First-principles data

With binary-encounter-Bethe (BEB) theory on G0W0 levels//ωB97X-D3(BJ), we obtain for gaseous ZrCl3(NC4H8) (name: trichloro(pyrrolidino)zirconium) (remark: not checked against measurements) a Maxwellian EII rate coefficient at kT_e = 2 eV of 5.4e-16 m³/s, a Maxwellian EII rate coefficient at kT_e = 3 eV of 5e-15 m³/s, a Maxwellian EII rate coefficient at kT_e = 5 eV of 3.6e-14 m³/s and a Maxwellian EII rate coefficient at kT_e = 10 eV of 1.9e-13 m³/s. Calculations on a neutral Si vacancy in RhSi [Pnma] with PBEsol on r²SCAN geometries (remark: not checked against measurements) yield a formation energy referenced to bulk Si of 3.29 eV. With DFT-HSE06, we obtain for Rh substituting for Ga in β-Ga2O3 (charge +2, spin 1, on the Ga site with 6 O at a mean 2.00 Å, about Cs symmetry, nucleus: O with 1 Rh at 1.91 Å and 2 Ga at 1.91 Å, 1.91 Å from the atom with the most spin) (remark: the sign means little, as η is near 1) a ¹⁷O NQCC of 5.03 MHz and an EFG asymmetry parameter η of 0.91. Calculations on cleavage through a sheet of Bi on Cu sites in the (111) plane of Cu [Fm-3m] (2.01 Bi per nm² or 1 per 9 primitive cells of the plane, neutral cell, cut between atomic planes 2.06 Å apart) with DFT-r2SCAN yield an unrelaxed separation energy at an opening displacement of 0.25 Å of 0.240 J/m2, an unrelaxed separation energy at an opening displacement of 0.45 Å of 0.585 J/m2, an unrelaxed separation energy at an opening displacement of 0.65 Å of 0.944 J/m2, an unrelaxed separation energy at an opening displacement of 0.9 Å of 1.341 J/m2, an unrelaxed separation energy at an opening displacement of 1.4 Å of 1.908 J/m2 and an unrelaxed separation energy at an opening displacement of 2.2 Å of 2.345 J/m2. Calculations on the reactant complex of the gas-phase ligand exchange Sc(Me-amd)Cp2 + AlH3 → ScH(Me-amd)Cp + AlH2Cp (singlet; Me-amd: N,N'-dimethylacetamidinate) with ωB97M-V//ωB97X-D3(BJ) (remark: not checked against measurements) yield an enthalpy relative to the separated reactants at 298 K of -152.3 kJ/mol. Calculations on the reaction O-H* + Al(OMe)3 → O-Al(OMe)2* + MeOH (first ligand exchange) on hydroxylated α-Al2O3(0001) with 15.3 bridging OH per nm² (1.37 nm² cell) with r²SCAN+rVV10 yield a d_Al–O (newly formed bond, final state) of 1.74 angstrom. With DFT-HSE06, we obtain for the complex formed by Ca substituting for Hf and N substituting for O in monoclinic HfO2 [P2_1/c] (charge 0, spin 1/2, on the O site with 3 Hf at a mean 2.08 Å, about C1 symmetry, nucleus: Ca with 6 O at 2.18 to 2.38 Å and 1 N at 2.43 Å, part of the defect, 2.43 Å from the atom with the most spin) (remark: the isotropic part lacks core polarization) an A_iso(⁴³Ca) of -0.59 MHz and an anisotropic ⁴³Ca hyperfine constant b (A∥ = a + 2b) of -1.70 MHz. With DFT-HSE06, we obtain for Si on Zr's site next to a vacancy of O in monoclinic ZrO2 [P21/c] (charge +1, spin 1/2, on the O site with 3 Zr at a mean 2.09 Å, about C1 symmetry, nucleus: Zr with 6 O at 2.03 to 2.29 Å, with the most spin) (remark: hardly checked against measurements for such a metal; this charge is never the stable one; much of the isotropic part may be the PAW potential's error; the isotropic part is numerically unsure by about 3 MHz; the orbital term is left out, and may be large; the isotropic part lacks core polarization) an A(⁹¹Zr) principal value (smallest in magnitude) of -98.1 MHz, an intermediate-magnitude principal value of the ⁹¹Zr hyperfine tensor of -108 MHz and a zirconium-91 principal hyperfine coupling (largest in magnitude) of -151 MHz.